DFT-r2SCAN gives the (001) surface of Fe2Zn3 (space group I4/mmm) a work function of 4.35 eV.

DFT-r2SCAN predicts that the (0001) surface of Fe3Cd2 (space group R-3m) has a surface energy of 0.96 J/m².

DFT-r2SCAN gives the (20-1) surface of Y2PtZn (space group P21/m) a work function of 3.19 eV.

r2SCAN+rVV10 predicts that YSb3Te6 (space group P21/m) has a volume of 33.3 Å³ per atom.

DFT-HSE06 gives Tm2O3 (space group Ia-3) (remark: 4f levels left out) a calculated least direct gap of 5.65 eV. Measurements on it find a band gap of 5.4 eV.

DFT-r2SCAN gives Ga2Si2O7 (space group C2/c) a formation energy of -2.56 eV per atom.

rev-vdW-DF2 gives beta-TeI (space group C2/m) a formation energy of -0.07 eV per atom. When TeI (α, P-1) is measured, the formation enthalpy is -7.91 kJ/mol, or -0.041 eV/atom (298.15 K, e.m.f.).

DFT-PBEsol gives the (110) surface of Ni3Sb (space group Pmmn) (NSP calculation) a surface energy of 1.21 J/m².